{"compound": "HfNi4Zn", "space_group": "F-43m", "method": "r2SCAN meta-GGA", "states at the Fermi level per eV per atom of its element (Hf 5d)": 0.41, "states at the Fermi level per eV per atom of its element (Ni 3d)": 0.73, "states at the Fermi level per eV per atom of its element (Zn 3d)": 0.009}
{"compound": "La2SbS", "space_group": "P-3m1", "method": "r2SCAN+rVV10", "states at the Fermi level per eV per atom of its element (La 5d)": 0.61, "states at the Fermi level per eV per atom of its element (La 4f)": 0.12, "states at the Fermi level per eV per atom of its element (Sb 5s)": 0.002, "states at the Fermi level per eV per atom of its element (Sb 5p)": 0.084, "states at the Fermi level per eV per atom of its element (S 3p)": 0.061}